DFT results

reaction Ti(CH3)* + H* → Ti* + CH4* on Al-terminated γ-TiAl(110); rev-vdW-DF2 (remark: this method missed its lab check; the saddle is only one stage's, and another may be higher; DFT didn't follow the whole path); E_act vs. separately adsorbed reactants 0.90 eV
gas-phase dissociative electron attachment e⁻ + GeH2(NHMe2) → GeH(NHMe2) + H⁻; PBE0-D3(BJ)//ωB97X-D3(BJ) (remark: not checked against measurements); thermodynamic energy threshold E_thr at 0 K 2.33 eV
gaseous TaHCl2, name: dichlorohydridotantalum; ωB97M-V without VV10//ωB97X-D3(BJ); dipole moment μ 0.59 D
amorphous InGaZnO4 surface at a coverage of 6.9 OH per nm², N atom (in C8H25N4Sn; bonded to 2 C and Sn; one of 2 alike) of reacted Sn(NMe2)4 (turned into C8H25N4Sn (with H from the slab, on Ga and O)), coverage 0.86 × 10¹⁴ cm⁻²; r2SCAN ΔSCF on r2SCAN+rVV10 geometries (remark: not checked against measurements; one small patch, and a learned potential made the glass; the surface is metastable, as it has a lower form; other products may be lower); N 1s binding energy shift with respect to N bound to 2 C and one Sn in gas-phase TDMASn -0.09 eV; N 1s BE shift (initial-state only, vs. N bound to 2 C and Sn in TDMASn gas) 0.68 eV; final-state (screening) part of the N 1s shift (relative to N bonded to 2 C and Sn in gaseous Sn(NMe2)4) -0.77 eV
the reaction CH2CH* → CH2C* + H* on Al-terminated Al3Ta(110); harmonic transition-state theory on rev-vdW-DF2 (remark: this method missed its lab check on barriers); log10 of the rate constant of the forward reaction in s⁻¹ at 200 °C 6.2; log10 of the rate constant of the forward reaction in s⁻¹ at 300 °C 7.4; log10 of the rate constant of the forward reaction in s⁻¹ at 400 °C 8.2; log10 of the site-normalized backward rate constant in s⁻¹ at unit coverages, 300 °C 10.0
diamond cubic Si (Fd-3m), interstitial Nb, net spin 2 μB at charge +1 and 1 μB at charge 0; HSE06 hybrid DFT (remark: the carrier changes its orbital on the way; from an extrapolated curve; such barriers missed their lab check, and real ones can be far lower); ΔEb for electron capture, q = +1 (classical, from potential energy curves along the configuration coordinate) 0.76 eV; classical hole trapping barrier from configuration-coordinate potential energy curves, defect charge 0 before capture 1.01 eV
sinoite (Si2N2O), C atom occupying a N lattice site (C_N), charge 0, spin 1/2, about C1 symmetry, nucleus: O with 2 Si at 1.62 Å, 2.76 Å from the atom with the most spin; PBEsol on HSE06 geometries; isotropic ¹⁷O hyperfine constant A_iso -17.8 MHz; oxygen-17 anisotropic hyperfine constant b, defined by A∥ = a + 2b -3.83 MHz; eQV_zz/h at the ¹⁷O nucleus -4.81 MHz; Voronoi atomic spin population ρ 0.026 electrons
gaseous MgBr(NH2), name: amidobromomagnesium; ωB97X-D3(BJ); Hirshfeld charge on Mg 0.68 e; Hirshfeld charge on Br -0.35 e; net charge on the amido ligand from Hirshfeld population analysis -0.34 e